First-principles data

α-quartz SiO₂(0001) with a geminal silanol surface concentration of 9.7 × 10¹⁴ cm⁻², In atom (bonded to 3 Cl, and to O of the surface) of intact adsorbed InCl3, coverage = 0.70/nm2 by r2SCAN on r2SCAN+rVV10 geometries → Q_Bader of In (ground state) 1.68 e, In Bader charge (core-hole state, incl. hole charge) 2.08 e, Bader electrons gained by the adsorbate upon core-hole creation (overestimates the charge transfer) 0.12
Ti2CN (I41/amd), In on Ti's site, an ordered alloy by r²SCAN → QTAIM atomic charge q(In) 1.57 e, μ(In) 0 μ_B, relaxation volume ΔV_rel 6.8 Å³, minimum In-C distance 2.22 Å, minimum In-N distance 2.25 Å
Mo₂C (molybdenum hemicarbide) (Pbcn), In diffusion via vacancies, Mo-site substitution plus Mo vacancy, a < c < b cell convention by r²SCAN → Bader charge on In at the saddle point 0.75 e, In magnetic moment at the saddle point 0 μ_B, transition-state relaxation volume 2.8 Å³, d_min(In-C) at the TS 2.26 Å, d_min(In-Mo) at the TS 2.85 Å
bare InAs (110) substrate, surface In atom (bonded to 3 As, and to C of the adsorbate; 0.1 Å below the adsorbate-free surface's top heavy atom) beside the adsorbed product of the step ZnEt2 → ZnEt* + Et*, coverage = 0.64/nm2 by r2SCAN on r2SCAN+rVV10 geometries (remark: the product may have lower forms) → Q_Bader of In (ground state) 0.92 e, In Bader charge (core-hole state, incl. hole charge) 1.05 e
In substituting for Ta in amorphous Ta₄N, avg. over sites by r²SCAN (remark: a learned potential made the glass) → electrons lost by In according to Bader charge analysis -0.32 e, VB(In) 19.5 Å³, In magmom 0 μ_B, d_min(In–X), X = any neighbouring atom 2.56 Å
amorphous InGaZnO4 with 6.9 OH per nm², surface In atom (bonded to 4 O; 4.3 Å below the adsorbate-free surface's top heavy atom) beside the adsorbed product of the step O-H* + O-AlMe(OiPr)* → (O)2Al(OiPr)* + CH4 (earlier: AlMe2(OiPr) monomer binds at O-H and loses Me as CH4), coverage 0.86 per nm² by r2SCAN on r2SCAN+rVV10 geometries (remark: one small patch, and a learned potential made the glass; the surface is metastable, as it has a lower form; the product may have lower forms) → Q_Bader of In (ground state) 1.86 e, In Bader charge (core-hole state, incl. hole charge) 2.28 e
α-SnO (P4/nmm), In on Sn's site next to a vacancy of O, charge -1, atom: In with 3 O at 2.35 to 2.38 Å, part of the defect by r²SCAN (remark: the vacancy's electrons may be shared out unevenly) → QTAIM atomic charge of In in the ground state 0.69 e
RuSi (ruthenium monosilicide) (Pm3̄m), In diffusion via vacancies, Si-site substitutional–vacancy pair, vacancy also on the Si site by r²SCAN → Bader charge on In at the saddle point 0.73 e, In magnetic moment at the saddle point 0 μ_B, transition-state relaxation volume 8.4 Å³, d_min(In-Ru) at the TS 2.40 Å
an extra In atom in amorphous Ta3N5, charge +3, mean over cells' lowest sites by r²SCAN (remark: a learned potential made the glass) → electrons lost by In according to Bader charge analysis 1.69 e, net magnetic moment (spin) 0.0 μ_B
V₂N (divanadium nitride) (P3̄1m), In diffusion via vacancies, V-site substitutional–vacancy pair, vacancy also on the V site by r²SCAN → Bader charge of In in the lowest-energy configuration -0.24 e, magnetic moment of In in the lowest-energy state 0 μ_B, ground-state relaxation volume 7.0 Å³, nearest indium-vanadium separation in the lowest-energy state 2.56 Å, nearest indium-nitrogen separation in the lowest-energy state 2.73 Å
NiSi2 (Fm-3m), added In atom, having taken the site of one Si, which it pushed off by r²SCAN → QTAIM atomic charge q(In) 0.59 e, μ(In) 0 μ_B, relaxation volume ΔV_rel 27.9 Å³, minimum In-Ni distance 2.52 Å, minimum In-Si distance 2.73 Å
TiTaN₂ (I4₁/amd), In_{N} center, ordered phase of the alloy by r²SCAN → QTAIM atomic charge q(In) -0.65 e, μ(In) 0 μ_B, relaxation volume ΔV_rel 21.4 Å³, minimum In-Ti distance 2.37 Å, minimum In-Ta distance 2.50 Å, minimum In-N distance 2.74 Å
interstitial In atom in densified a-SiO₂, charge state +1, averaged over cells by r²SCAN (remark: the glass is a bond-switching model) → Bader charge of indium (In) at the beginning of the diffusion hop 0.92 e, total spin moment at the initial state (IS) of the hop 0.0 μ_B, distance from In to its nearest atom at the start of migration 2.70 Å, strain energy of the glass in the initial state of migration 0.29 eV
TaC (Fm-3m), In on Ta's site by r²SCAN → QTAIM atomic charge q(In) 1.52 e, μ(In) 0 μ_B, relaxation volume ΔV_rel 4.3 Å³, minimum In-C distance 2.30 Å